trigonal RbNaRhF<sub>6</sub> (P312, trigonal)
functional: vdW-DF2
density of electronic states g(E) within roughly 0.2 eV on either side of the Fermi level: 0.902 states/eV per atom
spin polarization near the Fermi level: -99.11 %
maximum local spin moment: 0.685 μ_B